DFT results

Task: estimate the HSE06+D3 result for TlSe in I4/mcm.
Answer: total magnetic moment per atom 0.00 μ_B/atom

Q: What does r2SCAN give for Mn2Fe3Co in P4/nmm?
A: The total magnetic moment per atom is 0.00 μ_B/atom.

Task: estimate the HSE06 result for KHAs2O6 in C2.
Answer: total magnetic moment per atom 0.00 μ_B/atom

Q: What does r²SCAN+U give for Mn3O2F4 in P4_12_12?
A: The total magnetic moment per atom is 1.44 μ_B/atom.

Task: estimate the r2SCAN result for ErS2 in Pnma (remark: 4f moments left out).
Answer: total magnetic moment per atom 0.00 μ_B/atom

Task: estimate the r²SCAN+rVV10 result for Ba3Zr2O5(O2)2 in Cmce.
Answer: total magnetic moment per atom 0.00 μ_B/atom

Task: estimate the rev-vdW-DF2 result for LiPO2F2 in C2/m.
Answer: total magnetic moment per atom 0.00 μ_B/atom

Task: estimate the PBE result for AgPO3 in R3.
Answer: total magnetic moment per atom 0.00 μ_B/atom